Calculated properties

Formula  Space group  System  Theory  Remark  Result
zinc-blende BP  -  Ni at an interstitial site (Ni_{i}), neutral point defects, number density 1·10²⁰ cm⁻³  r2SCAN + T-matrix and Boltzmann transport  this method missed its lab check  κL reduction at 300 K 54 %; Δ(1/κ) at 300 K 2.4 m K/kW
Ga-doped tetragonal (P42/nmc) ZrO2 with Ga on 6.25% of cation sites and compensating vacancies on 1.56% of O sites  -  lattice-matched to the polar phase's (111) plane under +1% biaxial strain, own minimum-energy orientation, cation disorder from a single Zr30Ga2O63 SQS  DFT-LDA  not checked against measurements  theoretical Eg (counting any defect levels) 3.97 eV
amorphous indium gallium zinc oxide with an atomic ratio of In:Ga:Zn = 1:1:2  -  O atom (bonded to 1 Ga and 2 Zn; 3.37 Å from the defect) at an O vacancy (charge 0; the missing O was bonded to 2 Ga and 1 Zn; nearest metals Ga at 1.5 Å, Ga at 1.8 Å, Ga at 3.2 Å, Zn at 3.3 Å and Zn at 3.4 Å)  HSE06 on r2SCAN geometries  such values missed their lab check; a learned potential made the glass; includes a lasting rearrangement of the glass  nuclear quadrupole coupling constant C_Q of ¹⁷O 4.23 MHz
wurtzite-type GaN doped with magnesium on 4.17% of the cation sites and oxygen on 4.17% of the anion sites  -  zero stress, one Ga46Mg2N46O2 SQS supercell, best unconstrained minimum-energy path found for switching 48 f.u.  HSE06 on r2SCAN+rVV10 geometries  -  theoretical Eg (at the transition state) 3.00 eV
the gas-phase dissociation BMe3(AsH3) → BMe2(AsH3) + CH3  -  -  r2SCAN-D4//ωB97X-D3(BJ)  not checked against measurements  D_0 3.57 eV
CH3CH(CH3)NC(CH3)NC(CH2)CH3* → CH3CH(CH3)NC(CH3)NC(CH)CH3* + H* on Al/Ni-terminated NiAl(110)  -  -  RPBE//rev-vdW-DF2  not checked against measurements  reaction energy for separately adsorbed reactants and products -0.01 eV
an isolated pair of neutral Al and Tc atoms  -  lowest electronic state found, relative to the separate atoms  scalar-relativistic LDA  not checked against measurements  interatomic potential energy U(r) at r = 1.8 Å -0.711 eV; interatomic potential energy U(r) at r = 2 Å -2.528 eV; interatomic potential energy U(r) at r = 2.2 Å -3.120 eV
stack of two antiparallel PtSe2 monolayers slipping from the AbC AcB to the AbC BaC stacking sequence  -  out-of-plane pressure of 4 GPa, stacking labeled bottom to top, anions in uppercase  DFT-LDA  the same calculation in r2SCAN+rVV10 missed its lab check  domain wall width w_shear (FK model) 1.75 nm
Ta_4 cluster on α-cristobalite SiO2(101) functionalized with F at 4.9 per nm²  -  most stable structure located, not reacted with the substrate  rev-vdW-DF2  the same calculation in r2SCAN+rVV10 missed its lab check; rests on an intact structure that is metastable against reacting with the surface  −E_form per atom of the adsorbed cluster, relative to isolated adatoms (positive = stable) 4.57 eV; reaction energy for cluster(N) → cluster(N−1) + isolated adatom, all adsorbed 6.51 eV; ΔE per atom relative to bulk metal 3.50 eV; average energy per atom needed to remove all atoms of the cluster from the surface to vacuum as free atoms 4.75 eV; ΔE of fission into supported clusters of size 2 and 2 6.54 eV
surface step Sc(CH3NCH2)(ads) → Sc(ads) + CH3NCH2(ads) on Al3Sc(111) with mixed Al/Sc termination  -  -  harmonic transition-state theory on rev-vdW-DF2  this method missed its lab check on barriers; the saddle is mainly another motion than the bond's breaking  log10(k1/s⁻¹), forward step, T = 200 °C 2.2; log10(k1/s⁻¹), forward step, T = 300 °C 4.0; log10(k1/s⁻¹), forward step, T = 400 °C 5.3; log10 kb (s⁻¹ per site, unit coverages) at 300 °C 8.3
rutile TiO2 with 4 Ti replaced by Ge in a supercell of 8 formula units  -  stress-free monoclinic Cm structure, one SQS configuration  DD-PBE0 on r2SCAN+rVV10 geometries  not checked against measurements  theoretical Eg 3.16 eV
atomic H on the Si-terminated MoSi2(112) surface (tetragonal phase)  -  -  rev-vdW-DF2  -  nearest surface Si distance from adsorbate H 1.51 angstrom
hydrogen-occupied oxygen vacancy (one H) in a-In-Ga-Zn-O, metal atomic ratio In:Ga:Zn = 1:3:2  -  H bound to a pair of Zn atoms at distances of 1.64 and 1.71 Å, q = -1, no O closer to H than the one at 2.62 Å  r²SCAN  a learned potential made the glass; this method's wavenumbers just missed their lab check  highest harmonic wavenumber of H 1759 cm^-1; Bader net charge on hydrogen -0.46 e
Mg3Au  #194  r2SCAN-relaxed structure  r2SCAN + spin-orbit coupling + Boltzmann transport with a constant relaxation time  the same calculation in r2SCAN missed its lab check on Hall coefficients for a constant mean free path  low-field ordinary Hall constant at 295 K for a field applied along the a direction (positive if hole-like) 1.87 ×10⁻¹⁰ m³/C; normal Hall coefficient at 295 K in a weak magnetic field parallel to c (negative for n-type conduction) 2.20 ×10⁻¹⁰ m³/C; ordinary Hall coefficient R0 in the weak-field limit at 295 K, averaged over directions (negative for electron-like carriers) 1.98 ×10⁻¹⁰ m³/C
InGaZnO4 in a low-density amorphous state at 5.24 g/cm³  -  O atom (bonded to 1 In, 1 Ga and 1 Zn; 3.19 Å from the defect) at an O vacancy (charge +2; the missing O was bonded to 1 In and 2 Ga; nearest metals Ga at 1.9 Å, Ga at 2.2 Å, In at 2.7 Å, Ga at 3.2 Å and Zn at 3.5 Å)  LAK on r2SCAN geometries  such values missed their lab check; a learned potential made the glass  nuclear quadrupole coupling constant C_Q of ¹⁷O 3.62 MHz
bare Ru(0001) versus amorphous Al2O3 with 7.2 OH per nm²  -  initial uptake of tricarbonyl(trimethylenemethane)ruthenium after the inhibitor butanal (100 Pa; a layer with a one-molecule gap in each cell wherever it stays), precursor at 10 Pa  transition-state theory on optB88-vdW//r2SCAN+rVV10 (no better than guessing on published processes)  r2SCAN+rVV10 missed its lab check on sticking probabilities; first steps on ideal surfaces, not a film's selectivity; one patch of a glass that a learned potential made; the limits are for a further step that takes 1 s or no time; the slab has a lower form; this approach missed its lab check on selectivity; uptake on Al2O3 is rough; uptake on Ru(0001) is rough  lower bound on log10 of the ratio of uptake rates, Ru(0001) to Al2O3, at 150 °C 2.5; lower bound on log10 of the ratio of uptake rates, Ru(0001) to Al2O3, at 250 °C 2.3; lower bound on log10 of the ratio of uptake rates, Ru(0001) to Al2O3, at 350 °C 2.3; log10(uptake rate on Ru(0001) / uptake rate on Al2O3) at 150 °C, upper limit 5.9; log10(uptake rate on Ru(0001) / uptake rate on Al2O3) at 250 °C, upper limit 5.1; log10(uptake rate on Ru(0001) / uptake rate on Al2O3) at 350 °C, upper limit 5.5